Computed values

| compound | symmetry | functional | DD-r²SCANH direct–fundamental gap difference Eg,dir − Eg [eV] |
|---|---|---|---|
| karrooite (magnesium dititanate) | Cmcm, #63 | DD-r²SCANH | 0.05 |